Calculated properties

Formula & Case & Method & Remark & Result \\
\hline
a free-standing (-111) film of 5 cation layers cut from monoclinic (P21/c) HfO2 & with 1 × (O replaced by 2 Cl) on each face per 44 Å² cell & one-shot HSE06 on r²SCAN+rVV10 orbitals and geometries & not checked against measurements; the k-mesh can miss a band edge & E_vac − E_CBM(bulk) averaged over both faces 3.03 eV \\
Si0.75Ge0.25(001)/SiO2 heterostructure with the Si0.75Ge0.25 epitaxially strained to Si & O atom (bonded to 2 Si at 1.61 to 1.63 Å with an angle of 166°; 1.6 Å from the defect's centre; 0.4 Å into the amorphous SiO2 from the interface) at a Si dangling bond (backed by two Si and one O) (charge 0; spin moment 1 μB; 0.8 Å into the Si0.75Ge0.25 from the interface) in a stack & r²SCAN ΔSCF on HSE06 geometries & atoms' shifts narrowly missed their lab check; one small model of the interface; the alloy is an ordered stand-in; the mean of any spin-split line & O 1s core-level shift relative to the same atom in the defect-free structure -0.03 eV \\
cation-anion co-doped m-Hf0.5Zr0.5O2 (P21/c), Nb on 12.5% of cation sites, N on 6.25% of anion sites & stress-free, one quasi-random Hf14Zr14Nb4O60N4 cell & PBEsol & - & average low-frequency dielectric constant at constant strain 21.7; lowest principal static κ at fixed strain 17.2; intermediate principal component of the static permittivity tensor (clamped) 23.4; largest principal static dielectric constant at fixed strain 24.5 \\
N-decorated O vacancy near the interface of amorphous HfO2 on amorphous In2O3 & 1.3 Å into the amorphous In2O3 from interface 1 & TASK & one site in one model; the glass itself may hold the carrier; includes a wider rearrangement of the stack; an unsure charge correction; the same calculation in HSE06 missed its lab check & (+4/+3) charge transition level above the a-In2O3 VBM 1.32 eV; (+3/-1) charge transition level above the a-In2O3 VBM 1.67 eV \\
NH2/NH-terminated amorphous Si3N4 (4.3 NH2/nm², 4.3 NH/nm²) & reaction MoO2Br2 → MoO2Br2* (in which the surface's Si-N bond parts) at a full inhibitor layer of acetylacetone (enol) (bound by Hacac + NH2* → C5H7O2* + NH3; 3.4 per nm²), less one molecule per cell,, 1.16 nm² cell & HSE06-D3(BJ)//r²SCAN+rVV10 & not checked against measurements; an unconfirmed saddle; its edge-sharing tetrahedra may be unusually reactive; one patch of a glass that a learned potential made; the slab has a lower form & ΔE‡ relative to the separated reactants 0.93 eV; activation energy from the adsorbed state 1.91 eV; ETS(inhibited) − ETS(uninhibited), each at its best site 1.36 eV \\
aqueous Ge-O scission with H3PO4 as the etching species (Ge(OH)3-OSi(OH)3 cluster for SiGe oxide) & 3 further explicit waters, etchant at 1 mol/L, an alternative to the lowest path found, associative path & ωB97M-V/SMD//B3LYP-D4 & this method missed its lab check & Gibbs free energy barrier at 25 °C (largest rise from the reactants or any preceding minimum) 41.4 kJ mol⁻¹ \\
layered hexagonal (held flat) AlN with Sc on 41.7% of the cation sites & clamped to the wurtzite phase's (0001) plane at 0% biaxial strain, one quasi-random Al28Sc20N48 cell & LDA & not checked against measurements & a-axis lattice parameter 3.302 Å; cell parameter c 4.394 Å \\
the reaction RuO(C6H6)* → RuO* + C6H6* on Ru(0001) & - & harmonic transition-state theory on rev-vdW-DF2 & this method missed its lab check on barriers & 200 °C forward rate constant, log10(k/s⁻¹) 10.0; 300 °C forward rate constant, log10(k/s⁻¹) 10.5; 400 °C forward rate constant, log10(k/s⁻¹) 10.9; log10(k_rev/s⁻¹) at 300 °C, per site at unit coverages 5.6 \\